{"compound": "CdMgSiGeO6", "space_group": "#146", "method": "PBE", "theoretical band gap [eV]": 2.82}
{"compound": "Ge5SiN8", "space_group": "F-43m", "system": "-2% biaxial strain in the (001) plane", "method": "PBE+D3(BJ)", "theoretical band gap [eV]": 1.88}